DFT results

formula, symmetry, theory, result
Sc3Ag2Sn, No. 65, DFT-r2SCAN, density of electronic states at ε_F 0.81 per eV per atom
CaY2O4, Pnma, r2SCAN shifted to the HSE06 gap, "direct-transition absorption onset at α = 1 × 10⁴ cm⁻¹ 5.89 eV; computed blueshift of the absorption onset from the bandgap 0.58 eV; direct-transition absorption onset at α = 10 × 10⁴ cm⁻¹ 6.27 eV; direct contribution to the absorption coefficient at 589 nm 0.00 per μm; ideal solar cell efficiency η (thickness L = 0.5 μm, direct absorption) 0.0 %"